Crystal	Space group	Case	Theory	Remark	Result
LiCuS2	Pnnm	-4.5% biaxial strain in the (010) plane, other dimensions held	vdW-DF2	-	calculated E_gap 0.46 eV
NiCu₂Al	F-43m	at a pressure of 1.5 GPa	PBEsol	-	a 5.688 Å; ρ 7.679 g/cm3; mean nearest-neighbor separation 2.463 Å; shortest Al–neighbor distance in the first coordination shell 2.463 Å; largest Al–ligand distance in the first coordination shell 2.463 Å; ΔV/V -0.876 %
In3GaAs3Bi	Amm2	-	r2SCAN+D3(BJ)-ATM	-	wavenumber of the lowest-lying optical phonon at the Brillouin zone centre (negative if imaginary) 18.87 cm-1
BaSrNb2O6	P4/mmm	-	LAK	-	calculated E_gap 0.00 eV
Eu₄Rh₇Pb₆	Im-3m	-	PBE+U	-	atomic volume 22.5 A^3/atom
Cs2SnBrClI4	I4mm	+3% biaxial strain in the (001) plane	HSE03	-	calculated E_gap 1.37 eV
Cr2Zr2C3Si	P3m1	-	SevenNet-0 (machine-learned potential)	-	incompressibility 217 GPa
Li₂Pt	P6/mmm	-	PBEsol	-	in-plane ρλ product 25.33 10⁻¹⁶ Ω m²; ρλ figure of merit for c-axis transport 6.648 10⁻¹⁶ Ω m²
In₂Al₄As₄BiP	P3m1	at a pressure of 6 GPa	r²SCAN	-	electronic density of states near the Fermi level (within about 0.4 eV) 0.116 states/eV per atom
Ba₂LiScO₄	P4/mmm	-	PBE	-	calculated smallest valence-to-conduction band gap at the same k-point 1.972 eV
Hg-1223 (HgBa₂Ca₂Cu₃O₈)	-	+1% (001) biaxial strain	PBE+D3	doubtful: the average over energy may be far from the value at the Fermi level itself, and can even change the other way	electronic density of states near the Fermi level (within about 0.4 eV) 0.151 states/eV per atom
ordered W₀.₅Mo₀.₅S₀.₅Se₁.₅	P3m1	-	rSCAN	doubtful: it includes the strain energy of another functional's geometry	E_form -0.74 eV per atom
W3MoS8	Imm2	-1% uniaxial strain along [100]	MACE-MPA-0+D3(BJ) (machine-learned potential)	-	atomic volume 17.9 A^3/atom
wurtzite indium(III) antimonide	-	-0.5% (11-20) biaxial strain	PBE+D3(BJ)	-	strain-induced change in total energy 0.428 meV per atom; average in-plane stress (tensile positive) -0.377 GPa
HfZr2VN4	P4mm	+2% biaxial strain in the (001) plane, other dimensions held	PBE	-	total magnetic moment per atom 0.23 μB/atom
CdMnTi2O6	R-3	R-3 order with 100% unlike pairs	PBE	-	atomic volume 11.6 A^3/atom
Zr10AlPb6Sn	P-31m	+1.5% uniaxial strain along [11-20]	r²SCAN	-	electronic density of states near the Fermi level (within about 0.4 eV) 0.574 states/eV per atom; strain-induced change in total energy 2.544 meV per atom; uniaxial stress (tension positive) 2.381 GPa
ordered PbZr₀.₅Hf₀.₅O₃	Pmm2	+1% (001) biaxial strain	PBEsol	-	atomic volume 14.4 A^3/atom
LuInSi₂O₇	C2	-	r²SCAN	-	atomic volume 12.3 A^3/atom
PbHgSe₂	R3m	-	PBE+D3	-	calculated E_gap 0.64 eV
SrSc₂PbO₆	P4/mmm	at a pressure of 3 GPa	PBEsol	-	atomic volume 13.3 A^3/atom
ordered In₀.₅Ga₀.₅Se	P6₃mc	-	PBE+D3(BJ)	-	C13 11.20 GPa; C33 38.89 GPa; C44 9.18 GPa; VRH Poisson's ratio 0.261
HfMo₂N₃	C2/m	+0.8% (010) biaxial strain	PBEsol	-	a 12.59 Å; b 2.902 Å; c lattice constant 7.624 Å; ρ 10.88 g/cm3; mean nearest-neighbor separation 2.182 Å; shortest Mo–neighbor distance in the first coordination shell 2.165 Å
ordered Mg₀.₂₅Cd₀.₇₅S₀.₅Se₀.₅	Amm2	-2.4% (010) biaxial strain	r²SCAN	-	m_e* 0.16 m_e